Simulation summary

compound & space group & case & theory & conductivity effective mass of holes from the HSE06 band structure [m_e] \\
\hline
tungsten diselenide (WSe2) & R3m & carriers: holes & a thermal average over PBEsol's bands (fitted to HSE06's) & 0.688 \\
CdZnTe2 & I-42d & - & a thermal average over PBEsol's bands (fitted to HSE06's, with spin-orbit coupling) & 0.491 \\
ordered In0.2Al0.8Sb & I-4 & carriers: holes & a thermal average over PBEsol's bands (fitted to HSE06's, with spin-orbit coupling) & 0.385 \\
silicon phosphide (SiP) & P42/m & carriers: holes & a thermal average over PBEsol's bands (fitted to HSE06's) & 0.389 \\
AgI & F-43m & carriers: holes & a thermal average over PBEsol's bands (fitted to HSE06's, with spin-orbit coupling) & 0.742 \\
ZnBe3Se4 & P-43m & carriers: holes & a thermal average over PBEsol's bands (fitted to HSE06's, with spin-orbit coupling) & 0.671 \\
K2Ge2O3 & I213 & carriers: both & a thermal average over PBEsol's bands (fitted to HSE06's) & 0.348 \\
silicon carbide (SiC) & Pbam & carriers: holes & a thermal average over PBEsol's bands (fitted to HSE06's) & 0.890 \\
wurtzite gallium(III) nitride & P63mc & - & a thermal average over PBEsol's bands (fitted to HSE06's, with spin-orbit coupling) & 1.531 \\
RbAuS & Cmcm & carriers: holes & a thermal average over PBEsol's bands (fitted to HSE06's, with spin-orbit coupling) & 1.121 \\
AgAlSi2AsP3 & P1 & carriers: holes & a thermal average over PBEsol's bands (fitted to HSE06's, with spin-orbit coupling) & 0.685 \\
WMoSe2S2 & P-6m2 & carriers: holes & a thermal average over PBEsol's bands (fitted to HSE06's, with spin-orbit coupling) & 0.594 \\